Calculated properties

Compound & Symmetry & System & Functional & Remark & Result \\
\hline
glassy InGaZnO$_4$ & - & O atom (bonded to 2 In and 2 Zn; 3.02 Å from the defect) at an O vacancy holding two H (charge +2; as one H on metal and a hydroxyl; the missing O was bonded to 1 In, 1 Ga and 1 Zn; nearest metals Zn at 1.9 Å, Ga at 2.0 Å, In at 2.5 Å, Ga at 2.7 Å and Ga at 3.1 Å) & LAK on r2SCAN geometries & such values missed their lab check; a learned potential made the glass; the sign means little, as η is near 1 & oxygen-17 quadrupolar coupling C_Q -1.88 MHz \\
transition state in the aqueous oxidation of the Si-Ge bond of SiH(SiH3)2-GeH3 (a cluster model of SiGe) by peracetic acid & - & 3 further explicit waters, etchant at 1 mol/L, one-step oxidation; at this point: Si-O forms, Ge-O forms, Si-Ge breaks, O-O breaks and 2 H transfers & ωB97M-V/SMD//B3LYP-D4 & - & WBI of the Si–Ge bond to the leaving group 0.75; IAO charge on the central Si atom 0.34 e; intrinsic atomic orbital (IAO) charge of the departing germanium 0.21 e; bond order (Wiberg) of the nascent Si–O bond 0.42 \\
SiPh(OMe)3 adsorbed on α-cristobalite SiO2(101) with 2.4 OSiMe3 and 2.4 OH per nm² & - & coverage 0.61 per nm², intact & r2SCAN+rVV10 & one of several forms of this termination & net Bader charge of the adsorbate 0.02 e; vacuum-level change caused by the adsorbate -0.38 eV \\
monoclinic ZrO$_2$ & P2$_1$/c, #14 & iron substituting for zirconium, charge +1, spin 5/2, about C1 symmetry, nucleus: O with 1 Fe at 1.87 Å and 2 Zr at 2.11 Å, 1.87 Å from the atom with the most spin & PBEsol on HSE06 geometries & not a gapped ground state in this method & ¹⁷O hyperfine coupling (A$_{xx}$ + A$_{yy}$ + A$_{zz}$)/3 -2.44 MHz; uniaxial hyperfine constant b of the oxygen-17 nucleus (A∥ = a + 2b) 2.31 MHz; C$_Q$(¹⁷O) -3.69 MHz; ∫(ρ↑ − ρ↓) dV over the atom's Voronoi cell 0.098 electrons \\